{"compound": "CrSi2-type niobium digermanide (101̄0)/hexagonal cadmium sulfide (112̄0) junction", "method": "r2SCAN+rVV10", "remark": "this method failed a lab check: work of separation", "work of separation [J/m²]": 1.22}
{"compound": "Pnma SrZnO2(100) on P63mc Al4SiC4(10-10)", "method": "r2SCAN+rVV10", "work of separation [J/m²]": 1.86, "shortest distance across [Å]": 1.73, "interface dipole [eV]": -0.667}
{"compound": "hexagonal tungsten diselenide (0001)/trigonal lanthanum oxide (0001) junction", "method": "r2SCAN+rVV10", "work of separation [J/m²]": 0.352, "shortest distance across [Å]": 3.24, "interface dipole [eV]": -0.0161}
{"compound": "tetragonal cadmium silicon arsenide (101)/tetragonal InGaAs₂(100) [zincblende (110)] junction", "method": "r2SCAN+rVV10", "work of separation [J/m²]": 0.700, "shortest distance across [Å]": 2.55, "interface dipole [eV]": 0.167}
{"compound": "α-W(100)/hexagonal gallium nitride (101̄0) junction", "method": "r2SCAN+rVV10", "remark": "this method failed a lab check: work of separation", "work of separation [J/m²]": 3.44}
{"compound": "cubic barium fluoride (111)/tetragonal tungsten trioxide (001) junction", "method": "r2SCAN+rVV10", "work of separation [J/m²]": 0.193, "shortest distance across [Å]": 2.75, "interface dipole [eV]": 0.0835}
{"compound": "rhombohedral yttrium oxyfluoride (0001)/hexagonal molybdenum diselenide (0001) junction", "method": "r2SCAN+rVV10", "work of separation [J/m²]": 0.285, "shortest distance across [Å]": 3.02, "interface dipole [eV]": -0.0676}
{"compound": "monoclinic magnesium tungstate (110)/columbite-type magnesium niobate (010) junction, coincidence cell 2", "method": "r2SCAN+rVV10", "work of separation [J/m²]": 0.921, "shortest distance across [Å]": 2.02, "interface dipole [eV]": 0.348}
{"compound": "hexagonal lead iodide (0001) [4H polytype]/tetragonal potassium tetrachloropalladate(II) (111) junction", "method": "r2SCAN+rVV10", "work of separation [J/m²]": 0.139, "shortest distance across [Å]": 3.42, "interface dipole [eV]": -0.136}
{"compound": "P63/mmc Mg(10-11) on P4/mbm V3B2(110), fit 3", "method": "r2SCAN+rVV10", "work of separation [J/m²]": 2.74, "shortest distance across [Å]": 2.36, "contact potential [eV]": -1.53}
{"compound": "cubic sodium fluoride (100)/tetragonal Rb₂CaH₄(001) junction", "method": "r2SCAN+rVV10", "work of separation [J/m²]": 0.248, "shortest distance across [Å]": 2.41, "interface dipole [eV]": 0.351}
{"compound": "B1 sodium iodide (100)/NaCl-type lutetium nitride (100) junction", "method": "r2SCAN+rVV10", "work of separation [J/m²]": 0.320, "shortest distance across [Å]": 3.45, "interface dipole [eV]": -0.142}
{"compound": "Fm-3m BaS(100) on Cmce Ba5Sb4(001)", "method": "r2SCAN+rVV10", "work of separation [J/m²]": 0.498, "shortest distance across [Å]": 3.11, "interface dipole [eV]": 0.254}
{"compound": "tetragonal neodymium oxybromide (001)/cubic indium phosphide (110) junction", "method": "r2SCAN+rVV10", "work of separation [J/m²]": 0.297, "shortest distance across [Å]": 3.03, "interface dipole [eV]": -0.282}
{"compound": "orthorhombic scandium monosilicide (010)/tetragonal copper dialuminide (110) junction", "method": "r2SCAN+rVV10", "work of separation [J/m²]": 2.39, "shortest distance across [Å]": 2.37, "contact potential [eV]": -1.65}
{"compound": "P42/mnm MgF2(100) on P-3m1 CaMg2N2(0001)", "method": "r2SCAN+rVV10", "work of separation [J/m²]": 0.668, "shortest distance across [Å]": 1.99, "interface dipole [eV]": 1.41}
{"compound": "P42/mnm RuO2(110) on I4/mmm MoSi2(001)", "method": "r2SCAN+rVV10", "work of separation [J/m²]": 3.67, "shortest distance across [Å]": 1.74, "contact potential [eV]": 0.936}
{"compound": "body-centered cubic molybdenum(110)/fluorite-type dysprosium dihydride (111) junction", "method": "r2SCAN+rVV10", "work of separation [J/m²]": 2.59, "shortest distance across [Å]": 1.91, "contact potential [eV]": 1.69}
{"compound": "t-HfO₂(001)/tetragonal tin dioxide (100) junction", "method": "r2SCAN+rVV10", "work of separation [J/m²]": 2.03, "shortest distance across [Å]": 1.99, "interface dipole [eV]": -0.454}
{"compound": "cubic scandium trialuminide (111)/cubic cobalt disilicide (111) junction", "method": "r2SCAN+rVV10", "work of separation [J/m²]": 2.68, "shortest distance across [Å]": 2.47, "contact potential [eV]": -0.840}
{"compound": "hexagonal tungsten carbide (101̄0)/tetragonal copper dialuminide (101) junction, coincidence cell 3", "method": "r2SCAN+rVV10", "work of separation [J/m²]": 3.52, "shortest distance across [Å]": 1.97, "contact potential [eV]": 0.688}
{"compound": "monoclinic HgCdO₂(111̄)/monoclinic Zn₃Mo₂O₉(001) junction", "method": "r2SCAN+rVV10", "work of separation [J/m²]": 0.873, "shortest distance across [Å]": 1.97, "interface dipole [eV]": -0.699}
{"compound": "cubic ScPt(111)/CuAu-I-type platinum manganese (110) junction", "method": "r2SCAN+rVV10", "work of separation [J/m²]": 3.23, "shortest distance across [Å]": 2.56, "contact potential [eV]": -0.250}
{"compound": "orthorhombic Ca₂Ga₂O₅(010)/orthorhombic Gd₃GaO₆(110) junction", "method": "r2SCAN+rVV10", "work of separation [J/m²]": 1.96, "shortest distance across [Å]": 1.88, "interface dipole [eV]": 1.38}
{"compound": "rhombohedral CaSnF₆(011̄2)/6H silicon carbide (0001)A junction, coincidence cell 2", "method": "r2SCAN+rVV10", "work of separation [J/m²]": 1.47, "shortest distance across [Å]": 1.64, "interface dipole [eV]": 1.15}
{"compound": "cubic xenon(111)/cubic magnesium stannide (111) junction", "method": "r2SCAN+rVV10", "work of separation [J/m²]": 0.154, "shortest distance across [Å]": 3.53, "interface dipole [eV]": -0.302}
{"compound": "α-Al(111)/cubic calcium fluoride (111) junction", "method": "r2SCAN+rVV10", "remark": "this method failed a lab check: work of separation", "work of separation [J/m²]": 0.350}
{"compound": "F-43m BP(110) on Fm-3m PbSe(100)", "method": "r2SCAN+rVV10", "work of separation [J/m²]": 0.675, "shortest distance across [Å]": 2.08, "interface dipole [eV]": 1.19}
{"compound": "hexagonal tantalum disulfide (0001)/orthorhombic V₃B₄(001) junction", "method": "r2SCAN+rVV10", "work of separation [J/m²]": 2.94, "shortest distance across [Å]": 2.29, "contact potential [eV]": 2.14}
{"compound": "hexagonal boron nitride (0001)/monoclinic indium germanate (010) junction", "method": "r2SCAN+rVV10", "work of separation [J/m²]": 0.471, "shortest distance across [Å]": 2.66, "interface dipole [eV]": -0.798}
{"compound": "orthorhombic K₂PtS₂(011)/trigonal titanium disulfide (0001) junction", "method": "r2SCAN+rVV10", "work of separation [J/m²]": 0.574, "shortest distance across [Å]": 3.04, "interface dipole [eV]": -2.97}
{"compound": "hexagonal boron nitride (0001)/cubic beryllium selenide (110) junction", "method": "r2SCAN+rVV10", "work of separation [J/m²]": 0.246, "shortest distance across [Å]": 3.28, "interface dipole [eV]": -0.132}